Simulation summary

At the r²SCAN+rVV10 level, La4BiTe2Se (P2/m) shows a mean Bader basin volume (La) of 24.7 Å³, a mean Bader basin volume (Bi) of 44.5 Å³, a mean Bader basin volume (Te) of 43.0 Å³ and a mean Bader basin volume (Se) of 34.8 Å³.
According to r2SCAN, MnRh5B2 (Immm) has a quadrupole coupling size (B) of 0.405 MHz and a highest NQR line (B) of 0.204 MHz.
According to r2SCAN, Zr3Pd3ZnIn2 (Amm2) has a mean Bader charge (Zr) of 1.60 e, a mean Bader charge (Pd) of -1.43 e, a mean Bader charge (Zn) of -0.21 e and a mean Bader charge (In) of -0.15 e.
According to r²SCAN+rVV10, C12H10Cl2HgN4O2 (P2/c) has a formation energy of -0.20 eV/atom.
According to r²SCAN+U, Na2CeCrF8 (P-1) has a distance to the next valence band of its spin of 2.26 eV.
According to r2SCAN, Sc2RhSn (P4/mmm) has an elastic constant (C11) of 158 GPa, an elastic constant (C12) of 51.2 GPa, an elastic constant (C13) of 81.2 GPa, an elastic constant (C33) of 136 GPa, an elastic constant (C44) of 34.6 GPa and an elastic constant (C66) of 27.0 GPa.
At the r²SCAN+rVV10 level, Rb2HgSiTe4 (I-42m) shows an elastic constant (C11) of 33.8 GPa, an elastic constant (C12) of 13.6 GPa, an elastic constant (C13) of 10.2 GPa, an elastic constant (C33) of 55.1 GPa, an elastic constant (C44) of 9.2 GPa and an elastic constant (C66) of 9.4 GPa.
At the r²SCAN+U level, Cr5O2(PO4)2 (P-1) shows a mean Bader basin volume (Cr) of 12.0 Å³, a mean Bader basin volume (P) of 2.8 Å³ and a mean Bader basin volume (O) of 14.2 Å³.
At the HSE06 level, SrTaAsO6 (P312) shows a calculated least direct gap of 4.45 eV, a calculated band gap with spin-orbit coupling of 4.37 eV and a calculated least direct gap with spin-orbit coupling of 4.41 eV.
At the r2SCAN level, NdCu9Al2 (I4_1/amd) shows an interband ε2 (0.5 eV) of 176, an interband ε2 (0.75 eV) of 72, an interband ε2 (1 eV) of 43, an interband ε2 (1.25 eV) of 22, an interband ε2 (1.5 eV) of 13 and an interband ε2 (2 eV) of 8.9.
At the r2SCAN level, La3Ni2Zn (P2_1/c) shows a states at the Fermi level of 0.74 per eV per atom.
According to r²SCAN+U, Na2BiCuF8 (P-1) has a sizes of spin moments (with spin-orbit coupling, Cu) of 0.75 μB.
At the HSE06 level, SrPb2MnBr8 (P2/m) shows a calculated least direct gap of 3.87 eV and a calculated band gap with spin-orbit coupling of 3.19 eV.
According to r2SCAN, SrNiPdAs2 (P4/nmm) has a nearest neighbours (Ni–As) of 2.43 Å, a nearest neighbours (Pd–As) of 2.54 Å and a nearest neighbours (Sr–Ni) of 3.26 Å.
At the r2SCAN level, Sc7Hf (Fm-3m) shows a field gradient Vzz (Hf) of 0.00 ×10²¹ V/m².
At the r2SCAN level, CsCu3Zn2V2O10Cl (C2) shows an energy above hull of 17 meV/atom, a cohesive energy of 4.63 eV/atom and a density of 4.22 g/cm³.